Task: estimate the DFT (r2SCAN) result for Zn3SeS2 in Cc.
Answer: magnetic moment 0.0 μB/atom

Task: estimate the DFT (r2SCAN) result for ThB2C in R-3m.
Answer: magnetic moment 0.0 μB/atom

Task: estimate the a fit to the RPA's screening (on r²SCAN's bands) result for α-rubidium azide.
Answer: inverse range of the screening 1.33 Å⁻¹

Task: estimate the DFT (r2SCAN) result for V5SiC2 in I4/mcm.
Answer: bulk modulus 255 GPa